{"compound": "quartz (SiO2)", "space_group": "#154", "system": "fluorine substitutional on oxygen complexed with an aluminum substitutional on silicon, charge -1, spin 1/2, about C1 symmetry, nucleus: O with 2 Si at 1.61 to 1.65 Å, 1.65 Å from the atom with the most spin", "method": "DD-PBE0 on HSE06 geometries", "remark": "this charge is never the stable one", "Fermi contact hyperfine coupling a_iso of ¹⁷O [MHz]": -85.4, "axial component of the ¹⁷O hyperfine tensor, (A∥ − A_iso)/2 [MHz]": -17.0, "quadrupolar coupling constant χ of oxygen-17 [MHz]": -4.60, "net unpaired spin inside the atomic Voronoi polyhedron [electrons]": 0.106}
{"compound": "monoclinic HfO2", "system": "phosphorus substitutional on oxygen, charge 0, spin 1/2, on the O site with 3 Hf at a mean 2.08 Å, about C1 symmetry, nucleus: O with 3 Hf at 2.02 to 2.25 Å, 2.63 Å from the atom with the most spin", "method": "DD-PBE0 on HSE06 geometries", "remark": "this charge is never the stable one", "Fermi contact hyperfine coupling a_iso of ¹⁷O [MHz]": -16.4, "axial component of the ¹⁷O hyperfine tensor, (A∥ − A_iso)/2 [MHz]": -10.1, "quadrupolar coupling constant χ of oxygen-17 [MHz]": 0.73, "net unpaired spin inside the atomic Voronoi polyhedron [electrons]": 0.063}
{"compound": "alpha-Al2O3", "space_group": "R-3c", "system": "vacancy of Al next to interstitial H, charge 0, spin 1, about C1 symmetry, nucleus: O with 3 Al at 1.80 to 1.88 Å, 2.8 Å from the atom with the most spin", "method": "DFT-HSE06", "remark": "the ground state is unsure", "Fermi contact hyperfine coupling a_iso of ¹⁷O [MHz]": -6.10, "axial component of the ¹⁷O hyperfine tensor, (A∥ − A_iso)/2 [MHz]": -3.73, "quadrupolar coupling constant χ of oxygen-17 [MHz]": -1.79, "nuclear quadrupole coupling asymmetry η": 0.88, "net unpaired spin inside the atomic Voronoi polyhedron [electrons]": 0.051, "spin-up minus spin-down s occupation in the atom's PAW sphere [electrons]": 0.002}